Benchmark for τ-Ni21B6Sn2

### Lattice constant a
| source | value | notes |
|---|---|---|
| PBE | 10.57 Å | calculated |
| experiment | 10.59 Å | C6Cr23 type |